{"compound": "Cs5Rb10Cu15SbO4(AsO4)9(2 0 -1) surface", "space_group": "#8", "method": "r2SCAN", "remark": "may be polar", "surface energy per unit area [J m⁻²]": 0.55}
{"compound": "ScMgHf14C8N8(1 0 1) surface", "space_group": "#6", "method": "r2SCAN", "surface energy per unit area [J m⁻²]": 1.72}
{"compound": "TcGe(2 1 0) surface", "space_group": "#198", "method": "r2SCAN", "surface energy per unit area [J m⁻²]": 2.01}
{"compound": "FeTaO4(1 1 0) surface", "space_group": "#109", "method": "r2SCAN", "surface energy per unit area [J m⁻²]": 1.12}
{"compound": "Ba3TiO5(1 1 1) surface", "space_group": "#130", "method": "r²SCAN+U", "remark": "perhaps lowered by a distortion", "surface energy per unit area [J m⁻²]": 0.77}
{"compound": "ScAl7O12(0001) surface", "space_group": "#148", "method": "r2SCAN", "surface energy per unit area [J m⁻²]": 1.72}
{"compound": "TiTa3S6", "space_group": "Pmma", "system": "(001) surface", "method": "r²SCAN+rVV10", "surface energy per unit area [J m⁻²]": 1.40}
{"compound": "Y3Bi2O(1 1 1) surface", "space_group": "#129", "method": "r2SCAN", "surface energy per unit area [J m⁻²]": 0.73}
{"compound": "BePtBr6", "space_group": "Ibam", "system": "(110) surface", "method": "r2SCAN", "surface energy per unit area [J m⁻²]": 0.03}
{"compound": "Cs2CdTe2(0 1 0) surface", "space_group": "#72", "method": "r²SCAN+rVV10", "surface energy per unit area [J m⁻²]": 0.17}
{"compound": "V5W3Re10Al2(1 1 6) surface", "space_group": "#139", "method": "r2SCAN", "surface energy per unit area [J m⁻²]": 3.66}
{"compound": "Ca3Ga3Ge2SbO14(10-10) surface", "space_group": "#150", "method": "r2SCAN", "surface energy per unit area [J m⁻²]": 1.02}